Crystal  Symmetry  Case  Theory  Remark  Result
(101̄0) surface of AlN with one NH₂ group on each outermost aluminum atom and one hydrogen atom on each outermost nitrogen atom  -  reaction N-AlMeCl* + H → N-AlCl(CH2)* + H2 (hydrogen abstraction by a radical; following N-H* + AlMe2Cl → N-AlMeCl* + CH4; the grafted Al is bonded to one N and one NH2 of the surface), 0.93 nm² supercell  r2SCAN+rVV10  -  highest occupied level of the slab (after the step, with any gaseous product gone, relative to vacuum) -5.47 eV; lowest unoccupied level of the slab (after the step, with any gaseous product gone, relative to vacuum) -2.73 eV; change in the cell's outward dipole (after the step, with any gaseous product gone, from the surface before the step) 0.00 e Å
the gas-phase reaction InMe2I → InMe2 + I  -  -  a collision-limit estimate on PBE0-D3(BJ)  not checked against measurements  log10 of an upper bound on the high-pressure rate constant in s⁻¹ (200 °C) -17.1; log10 of an upper bound on the high-pressure rate constant in s⁻¹ (300 °C) -11.2; log10 of an upper bound on the high-pressure rate constant in s⁻¹ (400 °C) -7.1
non-polar orthorhombic (Pbcn) HfO2 with Y on 3.12% of the cation sites and Nb on 3.12% of the cation sites  -  stress-free, one quasi-random Hf30YNbO64 cell  HSE06 on r2SCAN+rVV10 geometries  not checked against measurements  computed band gap (counting any defect levels) 5.22 eV
interlayer of nitrogen (7.8 atoms/nm²) sandwiched between two (001) surfaces of B20-type CoSi  -  stacking from bottom to top, close-packed rows parallel  r2SCAN + Landauer transport  this method missed its lab check on sharp joins of pure metals; an idealized interface; sensitive to the cell, as the crystal has few channels; a lower structure may exist  specific resistance 107 fΩ m²; mean electron reflection probability 87.6 %; Landauer conductance per area 0.008169 ×10¹⁵ S/m²
Si-O bond-breaking reaction of water with the borosilicate glass model Si(OH)₃-OB(OH)₂ in aqueous solution  -  microsolvated by 3 additional waters, in pure water, associative channel  LC-ωPBE-D3(BJ)/SMD//B3LYP-D4  this method missed its lab check  Gibbs energy of the reactant complex relative to the separated reactants (25 °C) 14.5 kJ/mol; Gibbs energy of the first intermediate relative to the separated reactants (adduct, 25 °C) 50.1 kJ/mol; Gibbs energy of the second transition state relative to the separated reactants (2 H transfers, 25 °C) 74.2 kJ/mol; Gibbs energy of the second intermediate relative to the separated reactants (adduct, 25 °C) 76.9 kJ/mol; Gibbs energy of the product complex relative to the separated reactants (25 °C) 16.2 kJ/mol
pseudomorphic Ti on Mg(0001)  -  -  RPBE  the same calculation in r2SCAN+rVV10 missed its lab check on wetting  energy per atom to add monolayer 1 from the unstrained bulk metal (negative if it wets) 1.08 eV; energy per atom to add monolayer 2 from the unstrained bulk metal -0.19 eV; change in surface energy from the first monolayer, against the bulk metal 1.92 J/m²; binding energy per atom of the first monolayer against free atoms (positive if bound) 3.73 eV; energy per atom to bury the first monolayer under the substrate's top layer -0.49 eV
C  No. 227  Mg at a substitutional site  DD-RSH-CAM  -  highest stable charge 1 e; lowest stable charge -2 e
adsorbed CH₃O on the (111) surface of iridium  -  surface cell area 1.03 nm²  r2SCAN+rVV10//rev-vdW-DF2  -  mean formation energy per adsorbate (8.7 per nm², against CH4(g), H2O(g) and H2(g)) 1.27 eV; mean formation energy per adsorbate (9.7 per nm², against CH4(g), H2O(g) and H2(g)) 1.40 eV; mean formation energy per adsorbate (10.7 per nm², against CH4(g), H2O(g) and H2(g)) 1.54 eV